At the PET-OMAD-S+D3(BJ) (machine-learned potential) level, a 2D sheet of HfPtS₃Se (space group Pm) (2-layer) shows an energy of cleavage of 0.75 J m⁻².

According to HSE, the (100) In₄GaAsSb₄ surface (space group I-4m2) (t_film = 4.5 Å) has a theoretical lowest direct band-gap energy E_dir of 1.400 eV.

According to HSE, the (11-20) surface of Hf3ZrCN2 (space group R3m) (4.8 Å film) has an electronic density of states near the Fermi level (within about 0.2 eV) of 0.360 states/eV per atom.

According to r²SCAN, MoCoNi₂ (space group I4/mmm) has a cell parameter a of 3.496 Å and a c-axis length of 7.491 Å.